Task: estimate the PBEsol result for niobium diarsenide (C2/m, monoclinic).
Answer: mean distance from As to its 6 nearest neighbours 2.716 Å